{"formula": "Sn2Si3C2Ge3", "sg": "C2, no. 5", "case": "Sb at the Sn position, sublattice concentration 1/6", "xc": "DFT (PBEsol)", "substitutional energy [eV]": 0.47}
{"formula": "RbSO2H", "sg": "C2/m, no. 12", "case": "Se at the O position (site 2 of 3), sublattice concentration 1/16", "xc": "r2SCAN meta-GGA", "substitutional energy [eV]": 3.73}
{"formula": "MoIr3", "sg": "P63/mmc, no. 194", "case": "Si at the Ir position, sublattice concentration 1/18", "xc": "HSE06 hybrid DFT", "substitutional energy [eV]": 0.47}
{"formula": "TaSi2C3", "sg": "Cm, no. 8", "case": "Sc at the Ta position (site 2 of 2), sublattice concentration 1/6", "xc": "OFR2", "remark": "doubtful: it includes the strain energy of another functional's geometry", "substitutional energy [eV]": -1.23}
{"formula": "Hf6C", "sg": "P-31m, no. 162", "case": "Ge at the C position, sublattice concentration 1/4", "xc": "r2SCAN+SOC", "remark": "doubtful: it includes the strain energy of another functional's geometry", "substitutional energy [eV]": 3.10}
{"formula": "MoPd6Al", "sg": "P4/mmm, no. 123", "case": "Sn at the Al position, sublattice concentration 1/4", "xc": "HSE06 hybrid DFT", "remark": "doubtful: it includes the strain energy of another functional's geometry", "substitutional energy [eV]": 0.69}
{"formula": "CoPtZn2", "sg": "P4/mmm, no. 123", "case": "Ni at the Zn position, sublattice concentration 1/16", "xc": "SevenNet-l3i5 (machine-learned potential)", "substitutional energy [eV]": 0.73}
{"formula": "SnGeSi4", "sg": "Pm", "case": "P substituting for Si (site 4 of 8), 1 in 16", "xc": "SevenNet-l3i5 (machine-learned potential)", "substitutional energy [eV]": 0.25}
{"formula": "Zr2Pd9Ga", "sg": "P4/mmm, no. 123", "case": "Ta at the Zr position, sublattice concentration 1/4", "xc": "optB88-vdW", "remark": "doubtful: it includes the strain energy of another functional's geometry", "substitutional energy [eV]": 1.36}
{"formula": "tantalum digermanide (TaGe2)", "sg": "P3212, no. 153", "case": "Si at the Ge position, sublattice concentration 1/18", "xc": "r2SCAN meta-GGA", "substitutional energy [eV]": -0.29}
{"formula": "Y2Ni3TiGe4", "sg": "P-4m2, no. 115", "case": "Mn at the Ni position (8-fold site), sublattice concentration 1/12", "xc": "HSE06 hybrid DFT", "remark": "doubtful: it includes the strain energy of another functional's geometry", "substitutional energy [eV]": 2.33}
{"formula": "Ga3AlP3Sb", "sg": "P3m1, no. 156", "case": "Ni at the Ga position (site 2 of 6), sublattice concentration 1/18", "xc": "r2SCAN+rVV10", "substitutional energy [eV]": 0.13}
{"formula": "Ga2AlN3", "sg": "Cc, no. 9", "case": "Cd at the Al position, sublattice concentration 1/6", "xc": "r2SCAN+rVV10", "remark": "doubtful: it includes the strain energy of another functional's geometry", "substitutional energy [eV]": 6.18}
{"formula": "ReSeTe", "case": "Sb at the Se position (site 1 of 2) in a sheet, sublattice concentration 1/12", "xc": "PET-MAD-S 1.6 (machine-learned potential)", "substitutional energy [eV]": 1.06}
{"formula": "SrBi2Al2O7", "sg": "R32, no. 155", "case": "Si at the Bi position, sublattice concentration 1/8", "xc": "r2SCAN meta-GGA", "substitutional energy [eV]": -2.63}
{"formula": "RbTlIn2I4", "sg": "P2/m, no. 10", "case": "Hg at the Tl position, sublattice concentration 1/4", "xc": "PET-OMAD-S (machine-learned potential)", "substitutional energy [eV]": 0.79}
{"formula": "TaCo2Al", "sg": "Fm-3m", "case": "Y substituting for Ta, 1 in 8", "xc": "DFT (PBEsol)", "substitutional energy [eV]": 0.55}
{"formula": "Hf5C4O", "sg": "C2/m, no. 12", "case": "P at the C position (site 1 of 2), sublattice concentration 1/12", "xc": "r2SCAN meta-GGA", "substitutional energy [eV]": 1.36}
{"formula": "YSc4CuS8", "sg": "R3m, no. 160", "case": "P at the S position (next to 1 Cu and 3 Sc), sublattice concentration 1/16", "xc": "DFT (PBEsol)", "substitutional energy [eV]": 2.59}
{"formula": "HfTa2Cr8Al", "sg": "P3m1", "case": "Zr substituting for Ta (next to 12 Cr, 3 Hf and 1 Ta), 1 in 6", "xc": "DFT (PBEsol)", "substitutional energy [eV]": 0.42}
{"formula": "tetragonal ADA (H6AsNO4)", "case": "P at the N position, sublattice concentration 1/4", "xc": "HSE06 hybrid DFT", "remark": "doubtful: it includes the strain energy of another functional's geometry", "substitutional energy [eV]": 3.09}
{"formula": "MgZrPtPd", "sg": "F-43m, no. 216", "case": "In at the Mg position, sublattice concentration 1/8", "xc": "OFR2", "remark": "doubtful: it includes the strain energy of another functional's geometry", "substitutional energy [eV]": 0.13}
{"formula": "BaCuBiSe3", "sg": "P-1", "case": "Co substituting for Cu, 1 in 6", "xc": "PET-OMat-S (machine-learned potential)", "substitutional energy [eV]": 0.78}
{"formula": "Zn3N2", "sg": "Ia-3", "case": "Ga substituting for Zn, 1 in 24", "xc": "PET-OMat-S (machine-learned potential)", "substitutional energy [eV]": -0.24}
{"formula": "Ca2Ag5Zn2", "sg": "P4/mmm", "case": "Ga substituting for Zn, 1 in 8", "xc": "PET-OMat-S (machine-learned potential)", "substitutional energy [eV]": -0.22}
{"formula": "zinc orthosilicate-II", "case": "Fe at the Zn position, sublattice concentration 1/12", "xc": "DFT (PBEsol)", "substitutional energy [eV]": 1.65}
{"formula": "scandium monosulphide (ScS)", "sg": "P63/mmc, no. 194", "case": "W at the Sc position, sublattice concentration 1/16", "xc": "SOGGA", "substitutional energy [eV]": 4.84}
{"formula": "Zr5Ni4Al", "sg": "P4/m, no. 83", "case": "vanadium at the Zr position (4-fold site), sublattice concentration 1/15", "xc": "DFT (PBEsol)", "substitutional energy [eV]": 1.14}
{"formula": "Mg2PdO4", "sg": "Imma", "case": "Ca substituting for Mg (6-fold site), 1 in 16", "xc": "SevenNet-l3i5 (machine-learned potential)", "substitutional energy [eV]": 0.01}
{"formula": "K2SiAs2", "sg": "Ibam, no. 72", "case": "Sn at the Si position, sublattice concentration 1/10", "xc": "DFT (PBEsol)", "substitutional energy [eV]": 0.41}
{"formula": "Pt5Se6Te4", "sg": "P-1, no. 2", "case": "Br at the Se position (site 2 of 3), sublattice concentration 1/12", "xc": "BEEF-vdW", "remark": "doubtful: it includes the strain energy of another functional's geometry", "substitutional energy [eV]": 0.36}
{"formula": "Ba2AuS3", "sg": "C2/m, no. 12", "case": "Bi at the Au position, sublattice concentration 1/5", "xc": "WC", "remark": "doubtful: it includes the strain energy of another functional's geometry", "substitutional energy [eV]": 0.29}